DFT results

Within DFT (r2SCAN), AlMnIr2 (P4/mmm) is found to have a lowest optical phonon frequency at Γ (imaginary shown as negative) of 114.5 cm-1.
Within DFT (r2SCAN), PbSi3Ge4 (R3m) is found to have a lowest optical phonon frequency at Γ (imaginary shown as negative) of 35.91 cm-1.
Within vdW-DF2, BeCdZn2S4 (Amm2) is found to have a lowest optical phonon frequency at Γ (imaginary shown as negative) of 42.23 cm-1.
Ru7Ag (P4/mmm) was studied in HSE12, where its lowest optical phonon frequency at Γ (imaginary shown as negative) equals 72.44 cm-1.
Within rVV10, SnPb3S4 (Amm2) (+1.6% biaxial strain parallel to (001)) is found to have a lowest optical phonon frequency at Γ (imaginary shown as negative) of -64.06 cm-1.
Within SOGGA, InNi2Ta (Fm-3m) is found to have a lowest optical phonon frequency at Γ (imaginary shown as negative) of 144.9 cm-1.
Within PET-OMAD-S (machine-learned potential), K3CsCl4 (Cmmm) is found to have a lowest optical phonon frequency at Γ (imaginary shown as negative) of 45.52 cm-1.
nitrogen (P63/mmc) (under an applied pressure of 1.5 GPa) was studied in rev-vdW-DF2, where its lowest optical phonon frequency at Γ (imaginary shown as negative) equals 36.41 cm-1.
PbHgAg2STe3 (Cm) was studied in PET-OMAD-S (machine-learned potential), where its lowest optical phonon frequency at Γ (imaginary shown as negative) equals 21.57 cm-1.
ZrHfNbN3 (P3m1) was studied in HSE03, where its lowest optical phonon frequency at Γ (imaginary shown as negative) equals 125.3 cm-1.
AsSeCl (P3m1) (under an applied pressure of 1 GPa) was studied in rVV10, where its lowest optical phonon frequency at Γ (imaginary shown as negative) equals 105.4 cm-1.
Within PET-OMat-S (machine-learned potential), NiSnSb (R-3m) is found to have a lowest optical phonon frequency at Γ (imaginary shown as negative) of 63.15 cm-1.
Cu2CdGeS2Se2 (Fmm2) was studied in DFT (r2SCAN), where its lowest optical phonon frequency at Γ (imaginary shown as negative) equals 52.37 cm-1.
manganese aluminum (Pm-3m) (+2% biaxial strain parallel to (111)) was studied in DFT (r2SCAN), where its lowest optical phonon frequency at Γ (imaginary shown as negative) equals 281.0 cm-1.
LiBSe2 (I-42d) (under an applied pressure of 1.5 GPa) was studied in r²SCAN+D3(BJ), where its lowest optical phonon frequency at Γ (imaginary shown as negative) equals 95.16 cm-1, its orientationally averaged electronic relative permittivity εr,∞ equals 5.856, its orientationally averaged refractive index in the long-wavelength limit equals 2.420 and its double refraction (ne − no) equals 0.006.
Within GFN1-xTB (tight binding), W (Pm-3n) (+1% uniaxial strain along [110], other dimensions held) is found to have a lowest optical phonon frequency at Γ (imaginary shown as negative) of 39.91 cm-1.